DFT results

crystal  symmetry  system  theory  atomic volume [Å^3/atom]
Ag6AsPS8  Pm  uniaxial strain ∥ [100]: -2.4%  HSE06  22.3